BiSbTe₃, 2D form / HSE06 / electron affinity: 4.36 eV
GeTe, 2D form, in-plane εxx = εyy = -3% / PBEsol / electron affinity: 3.53 eV
MoSSe, 2D form, in-plane εxx = εyy = +3% / HSE06@PBE / electron affinity: 4.20 eV
ordered In₀.₅Ga₀.₅S, 2D form, in-plane εxx = εyy = -1% / PBE (remark: doubtful) / electron affinity: 4.28 eV
Bi₃SbS₃Te₃, 2D form, in-plane εxx = εyy = -1% / PBE+D3 (remark: doubtful) / electron affinity: 4.52 eV
In3Se2S, sheet, +1.5% biaxial strain in its plane / optB86b-vdW (remark: doubtful) / electron affinity: 4.88 eV
BiAsSe₂Te, 2D form / PBE (remark: doubtful) / electron affinity: 4.95 eV
CdI₂, 2D form / r²SCAN / electron affinity: 3.77 eV
WMoO6, sheet, +1.5% biaxial strain in its plane / LAK (remark: doubtful) / electron affinity: 7.79 eV
W2Se3S, sheet, +2% biaxial strain in its plane / PW91 (remark: doubtful) / electron affinity: 3.88 eV
ZrSSe, sheet, +1.5% biaxial strain in its plane / HSE06@PBE (remark: doubtful) / electron affinity: 4.55 eV
ordered Hf₀.₇₅Zr₀.₂₅Se₂, 2D form, uniaxial ε = +1.5% along the shortest lattice translation / PBE / electron affinity: 5.01 eV
InI, 2D form, uniaxially strained in-plane by +1%, normal to a shortest lattice vector, remaining dimensions unchanged / LDA / electron affinity: 3.06 eV
Sb₂Se₃, 2D form, in-plane εxx = εyy = -1% / HSE06 / electron affinity: 4.27 eV
TiPt₂S₂Se₄, 2D form, uniaxial ε = +1% along the shortest lattice translation / LDA (remark: doubtful) / electron affinity: 5.23 eV
HfTiS4, sheet, +2% biaxial strain in its plane / revTPSS / electron affinity: 5.64 eV
PbBr₂, 2D form, in-plane εxx = εyy = +2.4% / HSE06@PBE / electron affinity: 4.04 eV
ordered InSe₀.₅S₀.₅, 2D form / MS2 (remark: doubtful) / electron affinity: 4.33 eV
V2O5, sheet, +1.5% biaxial strain in its plane / PBE / electron affinity: 7.19 eV
ZrPb3S8, sheet / PBE+rVV10L / electron affinity: 6.57 eV
SnSSe, 2D form, in-plane εxx = εyy = +2% / PBEsol / electron affinity: 5.42 eV
GeBi₂S₂Te₂, 2D form, in-plane uniaxial ε = +1.6%, ⊥ shortest lattice translation / r²SCAN (remark: doubtful) / electron affinity: 4.80 eV
WTeSe, 2D form, in-plane εxx = εyy = +2.25% / LDA / electron affinity: 3.94 eV
WMoS₃Se, 2D form, in-plane uniaxial ε = -1.6%, ⊥ shortest lattice translation / PBE0@PBE (remark: doubtful) / electron affinity: 3.47 eV
As6SSe4Te4, sheet, on the lattice of Sb6SSe4Te4 / LDA (remark: doubtful: a control may not isolate what it is meant to, or may not be quite as described) / electron affinity: 4.75 eV
PbBi₂Se₄, 2D form / PBE / electron affinity: 5.04 eV
GeS, sheet, -0.75% biaxial strain in its plane / RPBE / electron affinity: 3.21 eV
ordered W₀.₅Mo₀.₅Se₂, 2D form, in-plane εxx = εyy = +2% / PBEsol / electron affinity: 3.95 eV
Sn₃Ge₅S₄Se₄, 2D form, in-plane εxx = εyy = +3% / PBEsol (remark: doubtful) / electron affinity: 4.00 eV
HfSTe, sheet / HSE06@PBE (remark: doubtful) / electron affinity: 4.90 eV
ZrSnS₄, 2D form, in-plane uniaxial ε = +1%, ⊥ shortest lattice translation / LDA / electron affinity: 6.52 eV
SnS, 2D form, at the lattice parameters of SnSe / HSE06 / electron affinity: 3.21 eV